MgRu2P2 (I4/mmm) was studied in DFT (r2SCAN), where its avg. Bader vol. (Mg) equals 6.2 Å^3, its avg. Bader vol. (Ru) equals 18.1 Å^3 and its avg. Bader vol. (P) equals 15.8 Å^3.
Within DFT (r2SCAN), Ca2MnN2 (C2/m) is found to have an avg. Bader vol. (Ca) of 13.3 Å^3, an avg. Bader vol. (Mn) of 17.8 Å^3 and an avg. Bader vol. (N) of 16.8 Å^3.
Within DFT (r2SCAN), TaZn2In (P4/mmm) is found to have an avg. Bader vol. (Ta) of 17.2 Å^3, an avg. Bader vol. (Zn) of 15.1 Å^3 and an avg. Bader vol. (In) of 18.8 Å^3.
MgFeAlCr3O8 (P1) was studied in r²SCAN+U, where its avg. Bader vol. (Mg) equals 5.2 Å^3, its avg. Bader vol. (Fe) equals 11.4 Å^3, its avg. Bader vol. (Al) equals 3.2 Å^3, its avg. Bader vol. (Cr) equals 7.7 Å^3 and its avg. Bader vol. (O) equals 12.6 Å^3.
Sn2SbSe (P4/mmm) was studied in r²SCAN+rVV10, where its avg. Bader vol. (Sn) equals 24.4 Å^3, its avg. Bader vol. (Sb) equals 31.3 Å^3 and its avg. Bader vol. (Se) equals 30.0 Å^3.
Lu3BiO3 (C2/m) was studied in DFT (r2SCAN), where its avg. Bader vol. (Lu) equals 13.6 Å^3, its avg. Bader vol. (Bi) equals 38.8 Å^3 and its avg. Bader vol. (O) equals 14.6 Å^3.
K2CdGe2O6 (C222_1) was studied in DFT (r2SCAN), where its avg. Bader vol. (K) equals 21.0 Å^3, its avg. Bader vol. (Cd) equals 18.4 Å^3, its avg. Bader vol. (Ge) equals 8.0 Å^3 and its avg. Bader vol. (O) equals 17.8 Å^3.
H3O2 (C2/c) was studied in r²SCAN+rVV10, where its avg. Bader vol. (H) equals 1.6 Å^3 and its avg. Bader vol. (O) equals 16.7 Å^3.
Y3Co2Zn4 (C2/m) was studied in DFT (r2SCAN), where its avg. Bader vol. (Y) equals 16.1 Å^3, its avg. Bader vol. (Co) equals 20.9 Å^3 and its avg. Bader vol. (Zn) equals 20.8 Å^3.
Within r²SCAN+rVV10, In5IBr4 (C2/m) is found to have an avg. Bader vol. (In) of 28.9 Å^3, an avg. Bader vol. (I) of 47.2 Å^3 and an avg. Bader vol. (Br) of 35.7 Å^3.
Sc6As2PTe3 (C2/m) was studied in DFT (r2SCAN), where its avg. Bader vol. (Sc) equals 11.7 Å^3, its avg. Bader vol. (As) equals 31.0 Å^3, its avg. Bader vol. (P) equals 29.3 Å^3 and its avg. Bader vol. (Te) equals 36.6 Å^3.
Within DFT (r2SCAN), ScCoGa (C2/m) is found to have an avg. Bader vol. (Sc) of 11.2 Å^3, an avg. Bader vol. (Co) of 17.5 Å^3 and an avg. Bader vol. (Ga) of 18.8 Å^3.
Within DFT (r2SCAN), Nb5Mn4P4 (I4/m) is found to have an avg. Bader vol. (Nb) of 14.2 Å^3, an avg. Bader vol. (Mn) of 10.7 Å^3 and an avg. Bader vol. (P) of 16.4 Å^3.
Ag3Au6Ge (P2_1/m) was studied in DFT (r2SCAN), where its avg. Bader vol. (Ag) equals 15.6 Å^3, its avg. Bader vol. (Au) equals 18.8 Å^3 and its avg. Bader vol. (Ge) equals 15.6 Å^3.
Within DFT (r2SCAN), Sr2BiNbO6 (P4mm) is found to have an avg. Bader vol. (Sr) of 18.8 Å^3, an avg. Bader vol. (Bi) of 18.2 Å^3, an avg. Bader vol. (Nb) of 10.0 Å^3 and an avg. Bader vol. (O) of 16.2 Å^3.
Within DFT (r2SCAN), Rh7IrPt4 (P-3m1) is found to have an avg. Bader vol. (Rh) of 13.6 Å^3, an avg. Bader vol. (Ir) of 14.6 Å^3 and an avg. Bader vol. (Pt) of 15.4 Å^3.